{"compound": "BaRuTeO6", "space_group": "P312", "method": "r2SCAN", "magnetic moment [μB per atom]": 0.22}